## platinum diffusion in bulk face-centered cubic copper
DFT-PBEsol results
remark: the same calculation in r2SCAN missed its lab check
substitutional Pt energy relative to the most stable Pt site there: 0.00 eV
excess energy of the Pt_Cu–V_Cu defect complex over the most favorable Pt state there: 1.22 eV